Calculated properties

HSE06 ΔSCF on r2SCAN geometries predicts that a N atom occupying an O lattice site complexed with a C atom occupying a Si lattice site (N_{O}–C_{Si}) in alpha-quartz SiO2 (charge -1, atom: C with 1 N at 1.32 Å and 3 O at 1.45 to 1.49 Å, part of the defect) (remark: such values missed their lab check) has a ΔEB(C 1s) relative to C_Si (q = 0) of -3.03 eV.